Simulation summary

With r2SCAN+rVV10, we obtain for the reaction Ta-N + H2S → Ta-SH + H-N of one molecule with one Ta-N bond in amorphous phase of Ta3N5 (representative Ta–N bond of 2.09 Å, attacked Ta 5-coordinated by N, leaving N bonded to 4 Ta at 97°, 99° and 148° to the bond, product state) (remark: a learned potential made the glass; other bonds change too; the attacked bond doesn't fully break) a Bader charge of the attacked Ta of 2.47 e, a Bader charge of the leaving N of -1.58 e, a Bader charge of the molecule's S of -0.50 e and a Bader charge of the transferred H of 0.45 e.
Calculations on a slab model of the monoclinic HfO2 (001) surface (P21/c, free-standing, 6 cation layers) ((2×1) slab cell, clean, 1 Nb-for-Hf and 1 N-for-O substitutions per 53 Å² surface unit cell, dopants in the subsurface cation layer (second from the surface)) with one-shot HSE06 on r2SCAN+rVV10 orbitals and geometries (remark: not checked against measurements) yield a solution energy (taking up monoclinic NbON and giving off monoclinic HfO2) of 0.472 eV per Nb.
With TASK on r2SCAN+rVV10 geometries, we obtain for an orthorhombic (Pca2_1) HfO2(001) ferroelectric capacitor with Mo(110) electrodes at zero bias (8 cation planes thick, bcc Mo strained to fit the film, abrupt single-domain model, polarization counted from cubic fluorite, with 1/2 H added for each outermost cation at its top interface, polarized toward the top interface) (remark: the same calculation in HSE06 missed its lab check) an electron barrier (interface that the polarization points away from) of 2.40 eV, an electron barrier (interface that the polarization points toward) of 2.73 eV, a hole barrier (interface that the polarization points away from) of 3.45 eV and a hole barrier (interface that the polarization points toward) of 3.12 eV.
With r²SCAN, we obtain for N on Si's site next to interstitial O in diamond cubic Si (space group Fd-3m) (net spin 1 μB at charge 0 and 0 μB at charge -1) (remark: such barriers missed their lab check, and real ones can be far lower) a classical capture barrier from the configuration-coordinate curves (electron capture at charge 0) of 0.02 eV, a Marcus capture barrier (electron capture at charge 0) of 0.03 eV and a Marcus capture barrier (hole capture at charge -1) of 0.39 eV.
Calculations on the (F(O) + Al(Hf)) complex in ferroelectric orthorhombic HfO2 (charge +1, spin 1/2, on the O site with 3 Hf at a mean 2.10 Å, about C1 symmetry, nucleus: O with 1 Al at 1.98 Å, 2 Hf at 2.08 to 2.25 Å and 1 O at 2.26 Å, 2.26 Å from the atom with the most spin) with r2SCAN on HSE06 geometries (remark: a lower, rearranged state exists; the electron may be partly the host's own) yield a quadrupole coupling eQVzz/h of ¹⁷O of -3.82 MHz and a net spin on the atom (in its Voronoi cell) of 0.302 electrons.
Calculations on an O atom (bonded to 1 In, 1 Ga and 1 Zn; 2.65 Å from the defect) at an O vacancy with one H 2.3 Å away (charge -1; as H on metal; the missing O was bonded to 2 In and 1 Zn; the metals nearest to the vacant site are In at 1.6 Å, In at 1.8 Å, Zn at 2.3 Å, Zn at 2.8 Å and Zn at 3.3 Å) in amorphous oxide with a metal composition of In:Ga:Zn = 2:1:2 with LAK on r2SCAN geometries (remark: such values missed their lab check; a learned potential made the glass; metals trap two of the electrons, and in HSE06 such forms are almost never as stable as charge +1) yield a quadrupole coupling C_Q of ¹⁷O of 4.07 MHz.
Calculations on WCl5 + GeH4 → WHCl4 + GeH3Cl (gas-phase ligand exchange) with transition-state theory with Eckart tunneling on ωB97M-V//ωB97X-D3(BJ) (remark: not checked against measurements; strong spin-orbit coupling is left out) yield a log10 of the rate constant in cm³ molecule⁻¹ s⁻¹ (100 °C, high-pressure limit) of -23.2, a log10 of the rate constant in cm³ molecule⁻¹ s⁻¹ (200 °C, high-pressure limit) of -21.1, a log10 of the rate constant in cm³ molecule⁻¹ s⁻¹ (300 °C, high-pressure limit) of -19.7 and a log10 of the rate constant in cm³ molecule⁻¹ s⁻¹ (400 °C, high-pressure limit) of -18.7.
Calculations on a vacancy of Al next to interstitial H in zinc-blende AlAs (space group F-43m) (charge 0, C3v symmetry, local vibrational mode: the highest of 2, mainly a stretch of As-H) with r²SCAN (remark: the ground state's spin is unsure) yield an anharmonic fundamental wavenumber (along this mode alone) of 2116 cm-1, an anharmonic first-overtone wavenumber of 4126 cm-1, an anharmonic fundamental wavenumber (with D in place of H) of 1527 cm-1, an anharmonic H/D wavenumber ratio of 1.385 and an anharmonic change of the wavenumber (from the harmonic one) of -4.6 %.
Calculations on an O atom (bonded to 1 In and 3 Zn at 1.95 to 2.11 Å) in amorphous indium zinc oxide with an atomic In:Zn ratio of 1:5 (quenched sample no. 6, free of defects) with LAK on r2SCAN geometries (remark: such values missed their lab check; a learned potential made the glass) yield a quadrupole coupling C_Q of ¹⁷O of -2.51 MHz.
Calculations on Ni(Sn) in rutile SnO2 (spin-polarized, total moment 1 μB at charge state +1 and 0 μB at charge state 0) with HISS + one-dimensional multiphonon theory with HSE06 coupling (remark: near or past the s-wave limit, so it only shows fast capture; such values missed their lab check badly, and real capture can be far faster) yield a direct multiphonon capture cross-section at 300 K (hole capture at charge 0) of 5e-14 cm².
Calculations on the initial complex formed between BCl3 and GeH2 in the gas phase en route to the insertion product BCl2GeH2Cl (spin multiplicity 1) with PBE0-D3(BJ)//ωB97X-D3(BJ) (remark: not checked against measurements) yield an enthalpy at 298 K relative to the separated reactants of -86.6 kJ/mol.
Calculations on bulk GaSb (F-43m) in which 3.12% of the antimony sites are occupied by selenium (impurity density 5.5×10²⁰ cm⁻³) (neutral dopant repeated periodically, cell clamped at the dopant-free r2SCAN+rVV10 lattice, SO coupling ignored) with TASK on r2SCAN geometries (remark: not checked against measurements; the sampled k-points may miss some valleys) yield a Fermi level above the conduction band edge (undoped host with as many electrons in jellium) of 0.540 eV.